ZnLaSbO (space group P4/nmm, No. 129) by DFT-r2SCAN => formation enthalpy -1.93 eV atom⁻¹